crystal & method & remark & result \\
\hline
amorphous Nb39La37Ti24 oxide & r2SCAN with HSE06's shift & a learned potential made the glass & calculated Tauc gap 4.34 eV; refractive index at 633 nm 2.157 \\
amorphous Al0.38Hf0.33Si0.29O1.362N0.299 & r2SCAN with HSE06's shift & a learned potential made the glass & calculated Tauc gap 4.96 eV; refractive index at 633 nm 1.883 \\
amorphous Ge39As23Te7Se31 & r2SCAN with HSE06's shift & a learned potential made the glass; this method failed a lab check: Tauc gap, between like materials & calculated Tauc gap 0.717 eV \\
amorphous Sn7Ge30Te63 & r2SCAN with HSE06's shift & a learned potential made the glass; this method failed a lab check: Tauc gap, between like materials & calculated Tauc gap 0.402 eV \\